First-principles data

- LaNbPO (P4/nmm), (100) surface, 10.0 Å film: MS0 (remark: doubtful: it includes the strain energy of another functional's geometry) surface energy σ 1.4 J m-2
- orthorhombic Y8ON5 (Cmmm): optB88-vdW mean density of states in a window of roughly ±0.4 eV centred on EF 0.414 states/eV per atom
- monoclinic CoPtSe4 (P2/m), sheet, thickness of 2 layers: DFT-LDA cleavage energy Ecl 0.8 J m-2
- trigonal Zn3SiGe2C3S3 (P31m): DFT-LDA orientationally averaged effective hole mass (harmonic average) 0.519 mₑ, ZnGeCS–ZnSiCS mixing energy (P3m1 endmembers as reference) -4.145 meV per atom
- trigonal Cd8TeSe4S3 (P3m1): GGA-PBEsol electron effective mass 0.07 mₑ
- Rh2NiAl3 (P4/mmm), (101) surface, 11.2 Å film: DFT-LDA WF 4.1 eV
- orthorhombic In3BP4 (Pmm2): r2SCAN+D3(BJ) electron effective mass 0.30 mₑ
- tetragonal Sr4Zn (I4/mmm), Ga_Zn, 1 out of 5: r2SCAN+SOC mean density of states in a window of roughly ±0.4 eV centred on EF 1.020 states/eV per atom
- orthorhombic TiRuBi2O8 (Amm2): HSE computed E_gap 0.0 eV
- monoclinic Cu6Pd2Sn3 (C2/m): DFT-LDA (remark: doubtful: it includes the strain energy of another functional's geometry) Pd8Sn3–Cu8Sn3 mixing energy (C2/m endmembers as reference) -38.06 meV per atom
- orthorhombic Mn2Pt5Zn (Pbam), (100) surface, film thickness 10.9 Å: GGA-PBEsol WF 4.7 eV
- rhombohedral HfTi3C2N2 (R3m), (11-20) surface, film thickness 6.1 Å: HSE mean density of states in a window of roughly ±0.2 eV centred on EF 0.382 states/eV per atom